DFT results

* Cu8Se3O (F-43m): HSE06 (remark: doubtful: the cell and its end members may not have kept one structure) E_mix (ref. Cu2O and Cu2Se, both Pn-3m) 84.31 meV per atom